DFT results

At the HSE06 hybrid DFT level, C on Si's site with added F near the interface of nitrided SiO2 on the polar faces of 4H-SiC (3.2 Å into the 4H-SiC from interface 1, the Si face, (0001), of 4H-SiC against nitrided SiO2) (remark: one site in one model; the passivant doesn't stay bonded at the defect; not checked against measurements) shows a binding energy (positive if bound) relative to interstitial F 7.3 Å into the 4H-SiC, Fermi level at the VBM of 4H-SiC of 1.90 eV.